Simulation summary

Crystal  Space group  Case  Method  Result  lab value
Li3Nb4VO12  P1  -  DFT-r2SCAN  ρ_calc 4.94 g/cm³; ΔE vs. competing phases 30 meV atom⁻¹; E_coh 6.20 eV atom⁻¹; N(E_F) 0.18 per eV per atom  -
Zr2PSe2  R-3m  -  r²SCAN+rVV10  ρ_calc 5.49 g/cm³; ΔE vs. competing phases 5 meV atom⁻¹; E_coh 5.74 eV atom⁻¹; N(E_F) 0.30 per eV per atom  -
hexagonal LaMn6Sn2Ge4  P6/mmm, #191  -  DFT-r2SCAN  ρ_calc 7.02 g/cm³; ΔE vs. competing phases 126 meV atom⁻¹; E_coh 3.70 eV atom⁻¹; N(E_F) 0.52 per eV per atom  -
Sr16Al24AsO48Se3  F-43m  -  DFT-r2SCAN  ρ_calc 3.20 g/cm³; ΔE vs. competing phases 15 meV atom⁻¹; E_coh 6.05 eV atom⁻¹; N(E_F) 0.17 per eV per atom  -
Co2Ga2Ge  P-3m1  -  r²SCAN+rVV10  ρ_calc 8.33 g/cm³; ΔE vs. competing phases 12 meV atom⁻¹; E_coh 4.19 eV atom⁻¹; N(E_F) 0.60 per eV per atom  -
tetragonal Pr4SbTe3  I4/mmm, #139  -  DFT-r2SCAN  ρ_calc 6.68 g/cm³; ΔE vs. competing phases 1 meV atom⁻¹; N(E_F) 0.46 per eV per atom  -
monoclinic Y7CoAl24O48  C2, #5  -  DFT-r2SCAN  ρ_calc 4.10 g/cm³; ΔE vs. competing phases 65 meV atom⁻¹; E_coh 6.54 eV atom⁻¹  -
Fe4Ni5  P4/mmm  -  DFT-r2SCAN  ρ_calc 8.57 g/cm³; ΔE vs. competing phases 0 meV atom⁻¹; E_coh 4.77 eV atom⁻¹; N(E_F) 0.50 per eV per atom  -
CsSrP  Pnma  -  DFT-r2SCAN  ρ_calc 3.92 g/cm³; ΔE vs. competing phases 30 meV atom⁻¹; E_coh 2.84 eV atom⁻¹  -
monoclinic SrCu2Sn2  C2/m, #12  -  DFT-r2SCAN  ρ_calc 6.72 g/cm³; ΔE vs. competing phases -2 meV atom⁻¹; E_coh 3.60 eV atom⁻¹; N(E_F) 0.37 per eV per atom  -
orthorhombic Ca2Sn  Pnma, #62  -  DFT-r2SCAN  ρ_calc 3.45 g/cm³; E_coh 3.24 eV atom⁻¹  density 3.47 g/cm³ (single crystal, 273 K)
LiCaSb  F-43m  -  r²SCAN+rVV10  ρ_calc 3.82 g/cm³; ΔE vs. competing phases 176 meV atom⁻¹; E_coh 3.15 eV atom⁻¹  -
rhombohedral Sr4RhO6  R-3c, #167  -  DFT-r2SCAN  ρ_calc 5.64 g/cm³; ΔE vs. competing phases -19 meV atom⁻¹; E_coh 5.21 eV atom⁻¹  -
hexagonal SrAu5  P6/mmm, #191  -  r²SCAN+rVV10  ρ_calc 14.19 g/cm³; ΔE vs. competing phases -36 meV atom⁻¹; E_coh 3.96 eV atom⁻¹; N(E_F) 0.32 per eV per atom  -
orthorhombic AgTe5  Cmcm, #63  -  optB86b-vdW  ρ_calc 6.97 g/cm³; ΔE vs. competing phases 7 meV atom⁻¹; N(E_F) 0.58 per eV per atom  -
orthorhombic BaGe2O5  Cmce, #64  -  DFT-r2SCAN  ρ_calc 6.13 g/cm³; ΔE vs. competing phases 29 meV atom⁻¹; E_coh 5.24 eV atom⁻¹  -
TiNbAs  Pnma  -  DFT-r2SCAN  ρ_calc 7.37 g/cm³; ΔE vs. competing phases -22 meV atom⁻¹; E_coh 5.48 eV atom⁻¹; N(E_F) 0.35 per eV per atom  -
orthorhombic CrAs  Pnma, #62  no spin  DFT-r2SCAN  ρ_calc 7.59 g/cm³; E_coh 3.19 eV atom⁻¹; N(E_F) 0.776 per eV per atom  CrAs (B31 (MnP type), Pnma): density 6.81 g/cm³
monoclinic Nb3N2  C2/m, #12  -  DFT-r2SCAN  ρ_calc 8.21 g/cm³; ΔE vs. competing phases 147 meV atom⁻¹; E_coh 6.78 eV atom⁻¹; N(E_F) 0.47 per eV per atom  -
orthorhombic NaAlI4  Pnma, #62  -  r²SCAN+rVV10  ρ_calc 3.90 g/cm³; ΔE vs. competing phases -29 meV atom⁻¹; E_coh 2.79 eV atom⁻¹  -
triclinic Si12CO24  P1, #1  no spin  DFT-r2SCAN  ρ_calc 1.82 g/cm³; E_coh 6.32 eV atom⁻¹  -
tetragonal Ru2Pt3  I4/mmm, #139  -  DFT-r2SCAN  ρ_calc 17.96 g/cm³; ΔE vs. competing phases -2 meV atom⁻¹; E_coh 5.96 eV atom⁻¹; N(E_F) 0.98 per eV per atom  -
Co5Ga3  Cmmm  -  DFT-r2SCAN  ρ_calc 9.03 g/cm³; ΔE vs. competing phases 4 meV atom⁻¹; E_coh 4.16 eV atom⁻¹; N(E_F) 0.27 per eV per atom  -
cubic BaPt2  Fd-3m, #227  -  DFT-r2SCAN  ρ_calc 13.74 g/cm³; ΔE vs. competing phases -44 meV atom⁻¹; E_coh 5.31 eV atom⁻¹; N(E_F) 0.46 per eV per atom  -
orthorhombic Ce3CuSi2  Pnma, #62  -  r²SCAN+rVV10  ρ_calc 6.92 g/cm³; ΔE vs. competing phases 20 meV atom⁻¹; E_coh 5.03 eV atom⁻¹; N(E_F) 1.15 per eV per atom  -
Zr5Pb3  P63/mcm  -  DFT-r2SCAN  ρ_calc 9.47 g/cm³; ΔE vs. competing phases -15 meV atom⁻¹; E_coh 4.99 eV atom⁻¹; N(E_F) 0.55 per eV per atom  -
hexagonal Sc2BiTe  P6_3/mmc, #194  -  r²SCAN+rVV10  ρ_calc 6.78 g/cm³; E_coh 4.48 eV atom⁻¹; N(E_F) 0.654 per eV per atom  -
tetragonal HoTiGe  P4/nmm, #129  -  DFT-r2SCAN  ρ_calc 7.63 g/cm³; N(E_F) 0.38 per eV per atom  -
monoclinic Lu8Y7MoO18(O2)7  Cm, #8  -  DFT-r2SCAN  ρ_calc 7.31 g/cm³; ΔE vs. competing phases 118 meV atom⁻¹; E_coh 6.44 eV atom⁻¹  -
MgCrTi(PO4)3  R3c  -  r²SCAN+U+rVV10  ρ_calc 3.19 g/cm³; ΔE vs. competing phases 8 meV atom⁻¹  -
Cd15RhO8Te8  C2  -  DFT-r2SCAN  ρ_calc 6.48 g/cm³; ΔE vs. competing phases 186 meV atom⁻¹; E_coh 2.67 eV atom⁻¹  -
La2IrGa  Amm2  -  r²SCAN+rVV10  ρ_calc 8.83 g/cm³; ΔE vs. competing phases 67 meV atom⁻¹; E_coh 5.46 eV atom⁻¹; N(E_F) 0.69 per eV per atom  -